Q: What does r²SCAN on r²SCAN+rVV10 geometries give for a Hf atom (in Cl3Hf; bonded to 3 Cl, and to 2 F and O of the surface) of reacted HfCl4 (split into Cl3Hf (on F and O) and Cl (on Al)) on a-Al$_2$O$_3$ (7.2 F/nm²) (areal coverage of 0.90 per square nanometer) (remark: one small patch, and a learned potential made the glass; the surface is metastable, as it has a lower form; other products may be lower)?
A: The ground-state QTAIM charge of Hf is 2.48 e, the Bader atomic charge q(Hf) in the core-hole final state, hole charge counted is 2.52 e and the Bader electron gain ΔN of the adsorbate in response to core ionization (overestimates the transferred charge) is 0.26.